DFT results

bare Cu(111), ordered monolayer of the carboxylic acid C7H6O2 (R-COOH → RCOO* + ½ H2, R = phenyl), 4.55 molecules per nm², 2 per cell | BEEF-vdW on rev-vdW-DF2 geometries (remark: this kind of calculation missed its lab check; such changes were mostly too negative) | work function shift ΔΦ on coating -1.20 eV
Ge [Fd-3m], perfect screw dislocation, Burgers vector 1/2⟨110⟩, line along ⟨110⟩, core structure: glide set, reconstructed with a double period, dipole array with cores 20 Å apart | dielectric-dependent r2SCAN hybrid on r2SCAN geometries (remark: the same calculation in r2SCAN missed its lab check; an electronic state is unsure; the lowest core is split in two, so its energy depends on the cell) | core energy relative to the lowest-energy core structure in r2SCAN 0.063 eV/Å
O interstitial at the coincidence-site-lattice interface between B20 CoSi(001) and Ti-terminated TiN(111), 1.15 nm² of interface per solute atom, surface cell ratio 6:15, relative rotation 0°, residual TiN strain 1.5% / -2.4% | GGA-PBEsol (remark: the same calculation in r2SCAN missed its lab check; an idealized interface, with no sites tried inside the TiN; the interface was relaxed in a higher electronic state; the conductor would break within itself first) | change in Griffith work of interfacial separation per solute atom (Rice-Wang, negative if embrittling), solute on the TiN fracture surface -2.66 eV
initially bare C-type (bixbyite) In₂O₃(111) after 2-for-1 substitution of F for O at 1.7 O sites per square nanometer, 1.78 nm^2 surface supercell | r2SCAN+rVV10 | highest occupied state of the slab relative to the vacuum level -6.92 eV | CBM of the slab vs. vacuum -5.52 eV
carbon atom replacing selenium in a free-standing 1T-ZrSe₂ monolayer | HSE (remark: a carrier spreads over the cell; such sites, shapes and spins missed their lab check) | M_tot (spin only, q = -1) 1 Bohr magnetons | nearest-neighbour C–Zr distance in charge state -1 2.07 Å | Bader charge of C for the defect in charge state -1 -1.66 e
oxygen vacancy in amorphous In–Zn–O (In:Zn = 1:2), Fermi energy at EC, chemical potential set by ½O₂ | HSE (remark: a learned potential made the glass; not checked against measurements; some of its traps are shallow in r2SCAN, and may ionise in a larger cell) | σ of the defect formation energy E^f over all sampled sites for q = 0 0.34 eV
freestanding (101)-oriented Hf₀.₅Zr₀.₅O₂ thin film 8 cation layers thick, cut from the ferroelectric orthorhombic Pca2_1 phase, [001] polar axis, Hf and Zr on alternating atomic planes, H₂O adsorbed on both surfaces at 4 per 37 Å² each | r2SCAN+rVV10 (remark: not checked against measurements; includes the effect of the field from its faces' net charge; it may have no barrier to the lower form; only metastable) | surface excess stress per side of the slab, parallel to the 5.04 Å cell axis (negative if compressive) -1.32 N/m | excess in-plane normal force per unit width per face perpendicular to the 5.04 Å cell edge (positive in tension) -1.01 N/m | magnitude of the excess shear force per unit length per face along the 5.04 Å cell edge 0.77 N/m
amorphous In-Ga-Zn oxide (In:Ga:Zn = 1:4:1), O atom (bonded to 3 Ga; 3.36 Å from the defect) at an O vacancy holding one H (charge -1; as H on metal; the missing O was bonded to 1 In and 2 Ga; nearest metals Ga at 1.5 Å, In at 1.6 Å, Ga at 2.3 Å, Ga at 3.3 Å and Zn at 3.6 Å) | HSE06 on r2SCAN geometries (remark: such values missed their lab check; a learned potential made the glass; metals trap two of the electrons, and in HSE06 such forms are almost never as stable as charge +1) | ¹⁷O QCC (C_Q) 5.55 MHz
amorphous InGaZnO4, metal with a share of the trapped electrons at an O vacancy (charge 0) | LAK ΔSCF on r2SCAN geometries (remark: not checked against measurements; a learned potential made the glass; some sites may ionize in a larger cell; some sites include a lasting rearrangement of the glass) | site-averaged Zn 2p CLS in 3-fold oxygen coordination (17 sites, site BE minus mean Zn BE in the defect-free film) -0.03 eV | site-averaged Zn 2p CLS in 4-fold oxygen coordination (3 sites, site BE minus mean Zn BE in the defect-free film) -0.34 eV
surface dissociation step CCNH₂* + * → CCNH* + H* on Ni/Si-terminated NiSi(111) | rev-vdW-DF2 (remark: not checked against measurements) | reaction energy for separately adsorbed reactants and products -0.48 eV
O vacancy in a TiN(111)/monoclinic HfO₂(001)/TiN(111) stack, interface 1, m-HfO₂ side, 8.4 Å from the electrode's surface plane, site bonded to 3 Hf, 6.3×10¹³ /cm² | r²SCAN (remark: one site in one model; not checked against measurements) | ΔEf at the gate-electrode Fermi level, O₂ molecules as reference 6.77 eV | energy to scavenge this O into the electrode by exchange with an inner N, which moves towards or into the interface (ΔE < 0 favourable) 6.70 eV | O scavenging energy, site to pre-existing electrode N vacancy (negative if favorable) 1.93 eV | energy change on moving this site's O atom to the closer interface (negative if energetically favorable) 1.43 eV
the gas-phase dissociation Fe(allyl)2⁺ (rearranged) → Fe(allyl)⁺ + allyl | ωB97M-V//ωB97X-D3(BJ) (remark: not checked against measurements; a ground state's spin is unsure; spin-contaminated) | dissociation energy at 0 K 3.34 eV
abstraction reaction SiHCl₃ + CF₃ → SiCl₃ + CHF₃ in the gas phase | transition-state theory with Eckart tunneling on ωB97M-V//ωB97X-D3(BJ) | log₁₀ reaction probability per collision (100 °C, high-pressure limit) -6.6 | log₁₀ reaction probability per collision (200 °C, high-pressure limit) -6.2 | log₁₀ reaction probability per collision (300 °C, high-pressure limit) -5.9 | log₁₀ reaction probability per collision (400 °C, high-pressure limit) -5.6
freestanding (110)-oriented HfO₂ thin film 8 cation layers thick, cut from the ferroelectric orthorhombic Pca2_1 phase, polarization along c, H₂O adsorbed on both sides, 5 per side per 36 Å² surface cell | r2SCAN+rVV10 (remark: not checked against measurements; some molecules are loosely bound and turn easily; sensitive to the arrangement of H) | ⟨q_Bader⟩ of cations in cation layer 1 (numbered from the higher-E_vac side) 2.68 e | ⟨q_Bader⟩ of cations in cation layer 2 (numbered from the higher-E_vac side) 2.66 e | ⟨q_Bader⟩ of cations in cation layer 3 (numbered from the higher-E_vac side) 2.66 e | ⟨q_Bader⟩ of cations in cation layer 4 (numbered from the higher-E_vac side) 2.66 e | ⟨q_Bader⟩ of cations in cation layer 5 (numbered from the higher-E_vac side) 2.66 e | ⟨q_Bader⟩ of cations in cation layer 6 (numbered from the higher-E_vac side) 2.66 e
HCl on substrate-free monolayer h-BN, not dissociated, surface concentration 0.74E14 cm-2 | RPBE-D3//r2SCAN+rVV10 (remark: not checked against measurements) | adsorption energy E_ads (negative = exothermic) -0.21 eV
an isolated pair of neutral Mg and Ta atoms, lowest electronic state found, head-on collision, by centre-of-mass energy | scalar-relativistic LDA (remark: not checked against measurements) | r_min at 300 eV 0.756 Å | r_min at 1000 eV 0.537 Å | r_min at 3000 eV 0.3709 Å